First-principles data

Q: What does PBEsol ΔSCF on r2SCAN+rVV10 geometries give for an F atom (in F3Si; bonded to Si; one of 3 alike) of reacted SiF4 (split into F3Si (on Ge) and F (on Si)) on bare Si0.5Ge0.5(100) slab with surface dimers buckled in a p(2 × 2) pattern (adsorbate coverage of 0.82 per nm²) (remark: not checked against measurements; one random arrangement of the alloy; other products may be lower)?
A: The EB(F 1s) − EB(F 1s, F bonded to Si in SiF4 gas) is -2.97 eV.